crystal & symmetry & case & functional & remark & result \\
\hline
aqueous oxidation of the Si-Si bond of SiH-Si at a corner of a ten-atom cage cut from silicon and capped with H, as on a (111) face (a cluster model of silicon) by H2SO5 & - & microsolvated by 3 additional waters, 1 M etchant with its components preassociated, oxidation in a single step & PBE0-D3(BJ)/SMD//B3LYP-D4 & this method missed its lab check; the change with temperature is unreliable & lg(k/s⁻¹) per bond from Eyring theory at 80 °C and c(preassociated etchant) = 1 mol/L -7.2; lg(k/s⁻¹) per bond from Eyring theory at 130 °C and c(preassociated etchant) = 1 mol/L -5.9 \\
individual zinc atom on otherwise adsorbate-free NiSi(010) (Pnma indexing, smallest lattice constant b) & - & surface reactions not excluded & RPBE & the same calculation in r2SCAN+rVV10 missed its lab check; it reacts with the surface, and a lower structure may well be missing; the thin slab distorts; the surface is metastable, as it has a lower form & E$_{bind}$ vs. free atom (> 0 if bound) 1.17 eV \\
amorphous SiOCN with 11% H (modelled as Si40O40N18C10H14) & - & reaction Si-C + H2S → Si-SH + H-C of one molecule with one Si-C bond, at one 1.98 Å bond picked for a low transition state and for a low product, with the attacked Si bonded to 2 O, 1 N and 1 C, and the leaving C to 2 H and 2 Si at angles of 97°, 109° and 140° to the bond & r²SCAN+rVV10 & this method missed its lab check on reaction energies; the glass is a bond-switching model; includes a lasting rearrangement of the glass & ΔG of reaction at 25 °C, 1 bar per gas -1.86 eV; ΔG of reaction at 400 °C, 1 bar per gas -1.28 eV; ΔG of reaction at 900 °C, 1 bar per gas -0.54 eV \\
ZrO$_2$($\bar{1}$11) (monoclinic, hydroxylated, bridging OH at 4.5 nm⁻²) & - & C atom (bonded to H and 2 C; one of 3 alike) of intact adsorbed pyridine, adsorbed at an areal density of 0.75/nm² & PBEsol ΔSCF on r²SCAN+rVV10 geometries & not checked against measurements & ΔE$_B$(C 1s) vs. C bonded to H and 2 C in pyridine gas, averaged over 3 such atoms -0.50 eV \\
β-Si$_3$N$_4$(0001) with 6.0 OH and 6.0 NH per nm², in which Br has replaced 4.0 OH per nm² & - & simulation cell with a 1.50 nm² cross-section parallel to the surface & r²SCAN+rVV10 & the starting surface has a lower form & valence-band maximum (VBM) of the upper half-slab on the absolute vacuum scale -6.45 eV; lowest unoccupied state in the upper half of the slab, referenced to the vacuum level -1.34 eV \\
clean (001) surface of monoclinic WO$_3$ & - & ordered monolayer of the carboxylic acid C12H22O2 (R-COOH → RCOO* + H*, R = undec-10-enyl, H* on a surface anion), grafting density 3.69 molecules/nm², 2 per simulation cell & rev-vdW-DF2 & this kind of calculation missed its lab check; such tilts were far too large; protons moved, so the layer isn't quite the equation's product & average inclination of the tails to the substrate normal 48 deg \\
C interstitial near the interface of SiO$_2$ on the (0001) and (000-1) faces of 4H-SiC, model 3 & - & depth 1.9 Å into 4H-SiC measured from interface 1, the (0001) Si face of 4H-SiC facing SiO$_2$, 1 C and 2 Si bonding partners at charge +2, 4 Si at charge -2 & HSE06 & one site in one model; its depth differs with its charge & total spin magnetization in charge state +2 0.00 Bohr magnetons; nearest-neighbor distance of the C atom, to C, charge state +2 1.253 Å; IAO-based partial atomic charge on C at total charge +2 -0.27 e \\
alpha-Al2O3 & R-3c & Ca on Al's site next to N on O's site, charge -1, spin 1/2, about C1 symmetry, nucleus: Al with 5 O at 1.88 to 1.97 Å and 1 N at 1.96 Å, 1.96 Å from the atom with the most spin & PBEsol on HSE06 geometries & - & aluminum-27 nuclear quadrupole coupling eQV_zz/h -5.46 MHz; site spin magnetisation (Voronoi-cell integration) -0.001 electrons \\
reaction Ta(CO)* → Ta* + CO* on ε-TaN(10-11) & - & - & non-spin-polarized r²SCAN+rVV10//rev-vdW-DF2 & the same calculation in rev-vdW-DF2 missed its lab check; these minima needn't be the lowest & forward activation energy from the local minimum immediately preceding the transition state 0.989 eV; transition-state energy relative to the local minimum just after it on the reaction path 0.301 eV \\
structural model 2 of the Si(001)/SiO$_2$ interface & - & Si dangling bond (backed by three Si, a model of the Pb1 centre) with added H near the interface, depth in Si = 1.1 Å, relative to interface 2 & HSE06 & one site in one model; a lower structure may be missing; this method missed its lab check & energy of passivation with H$_2$ molecules as the source or sink of atoms (E$_F$ midway between the Si VBM and CBM, negative if exothermic) -1.04 eV \\
EtSH adsorbed on amorphous Ta2O5 with 4.7 OH per nm² & - & associative (non-dissociative) adsorption at 0.79 nm⁻² & r²SCAN+rVV10 & one small patch, and a learned potential made the glass; the surface is metastable, as it has a lower form & closest bonding distance of adsorbate S to surface Ta 2.86 Å; largest S-C bond length change, adsorbed minus free molecule 0.011 Å \\
Si-Si oxidation step for Si in HF/H$_2$O$_2$/H2O solution (cluster model: SiH(SiH$_3$)(OH)-SiH$_3$) & - & microsolvated by 3 additional waters, 1 M etchant with its components preassociated, oxidation in a single step & DLPNO-CCSD(T)/CBS//B3LYP-D4 plus ωB97M-V/SMD solvation & this method missed its lab check; the change with temperature is unreliable & lg(k/s⁻¹) per bond from Eyring theory at 80 °C and c(preassociated etchant) = 1 mol/L -3.2 \\
a Ga dangling bond (backed by three N) with added SH near the interface of SiO2 on the polar faces of GaN & - & 0.6 Å into the GaN from interface 1, the Ga face, (0001), of GaN against SiO2 & r2SCAN & one site in one model; the site was built around H, so may be tight; a lower structure may be missing; the passivant also bonds to other atoms; a nearby site is lower; a lower state of another sort isn't counted; its depth differs with its charge; not checked against measurements & dissociation energy into the defect plus a free SH radical (positive if bound), charge +1 conserved 0.47 eV; dissociation energy into the defect plus a free SH radical (positive if bound), charge 0 conserved 2.91 eV; ΔE$_b$ (positive if bound) vs. free •SH, E$_F$ = (E$_{VBM}$ + E$_{CBM}$)/2 of GaN 1.86 eV; binding energy (positive if bound) relative to a free SH radical, Fermi level at the CBM of GaN 2.91 eV \\
RuTi & Pm$\bar{3}$m & vacancy-mediated migration of zirconium, starting from Zr_Ru + V_Ru, lowest-energy pair with Zr moved to the Ti site & RPBE on r²SCAN geometries & the same calculation in r2SCAN missed its lab check; a structure wasn't relaxed in its final electronic state; may not be converged with the cell's size; an upper bound & extrinsic diffusion activation energy (fixed vacancy concentration) 3.63 eV \\
amorphous In-Ga-Zn-O (In:Ga:Zn = 1:1:2) & - & In atom (bonded to 5 O; 3.59 Å from the defect) at an O vacancy (charge +2; the missing O was bonded to 1 In and 2 Ga; nearest metals Ga at 1.8 Å, In at 2.4 Å, Ga at 2.7 Å, Ga at 3.2 Å and In at 3.6 Å) & r2SCAN & not checked against measurements; a learned potential made the glass; without the cell's charged background, about 0.2 eV higher per unit of positive charge; with the core hole its sign may differ & initial-state ΔBE(In 1s) vs. the In mean in the defect-free film -0.04 eV; initial-state contribution to the In 1s binding energy shift, referenced to the same atom with no defect present -0.30 eV \\
silicon carbide (SiC) & P6$_3$mc & oxygen on the carbon sublattice at the C core of a vacancy-type Frank partial, polytype 4H, Burgers vector b = 1/4[0001], line sense ⟨11-20⟩, fault lying in (0001), best core structure located, defects 12.3 Å apart along the core & r2SCAN & this method missed its lab check in Si & segregation energy to the dislocation with E$_F$ at VBM + 0.57 eV, sign chosen so that positive means attraction 1.68 eV; segregation energy to the dislocation with E$_F$ at VBM + 1.74 eV, sign chosen so that positive means attraction 3.33 eV \\